DFT results

CuInS2 (space group Pna2_1), (100)-oriented surface, CuInS termination above S / DFT-r2SCAN / surface energy σ: 0.52 J/m2
Zr3Fe3GaGe2 (space group P-62m), (10-10) surface, ending in Zr over Ge / DFT-r2SCAN / surface energy σ: 2.11 J/m2
SrRh2O4 (space group Pmmn), (011) surface, ending in half a plane of Rh over 2 O and Sr / DFT-r2SCAN / surface energy σ: 1.54 J/m2
Ba2PtO3 (space group Immm), (001)-oriented surface, O termination above Ba / DFT-r2SCAN / surface energy σ: 0.51 J/m2
ZnSO4 (space group Pnma), (100) surface, ending in half a plane of Zn over 3 O / DFT-r2SCAN / surface energy σ: 0.71 J/m2
Hf2Ge (space group I4/mcm), (101)-oriented surface, Hf termination above Ge / DFT-r2SCAN / surface energy σ: 2.12 J/m2
ZnMnHfS4 (space group Imma), (101) surface, ending in half a plane of Mn over Zn / DFT-r2SCAN / surface energy σ: 0.47 J/m2
2H-YCuO2 (space group P6_3/mmc), (21-30)-oriented surface, CuO2 termination above 2 Y / DFT-r2SCAN / surface energy σ: 1.06 J/m2
CrH16C8O2Br2 (space group P-1), (011)-oriented surface, H termination above 2 H, C, HC (out of H2C), HC, half a plane of H, C, H, O, H (out of H2C) and Br / r2SCAN+rVV10 / surface energy σ: 0.21 J/m2
CuGa3As2Te2 (space group P-4m2), (001)-oriented surface, half a plane of Cu termination above Te / r2SCAN+rVV10 / surface energy σ: 0.56 J/m2
Sc3RuSi3 (space group Pnma), (100)-oriented surface, Sc termination above RuSi / DFT-r2SCAN / surface energy σ: 1.92 J/m2
Sr2ZnO3 (space group Pnma), (101) surface, ending in Sr over 2 O and Sr / DFT-r2SCAN / surface energy σ: 1.08 J/m2